Calculated properties

When LiLaY₂ (R3̄m, no. 166) is calculated with r²SCAN, the largest atomic moment is 0.13 μB, the magnetisation is 0.02 T and the size of the spin polarisation at Fermi level is 2 %.
We ran r²SCAN on NiBeSi (P4/nmm, no. 129) (remark: the magnetic order is undecided) and found that its largest atomic moment is 0.10 μB, its magnetisation is 0.04 T, its size of the spin polarisation at Fermi level is 4 % and its lead of parallel spins over the best other order is 1.1 meV per magnetic atom.
When Cu₃Be₂B₆O₁₄ (P4̄3m, no. 215) is calculated with r²SCAN+U (remark: the magnetic order is undecided), the largest atomic moment is 0.68 μB, the magnetisation is 0.00 T and the lead of parallel spins over the best other order is 0.0 meV per magnetic atom.
We ran r²SCAN on LiCuFeSnS4 (Pc) and found that its largest atomic moment is 3.26 μB, its magnetisation is 0.00 T and its lead of parallel spins over the best other order is -5 meV per magnetic atom.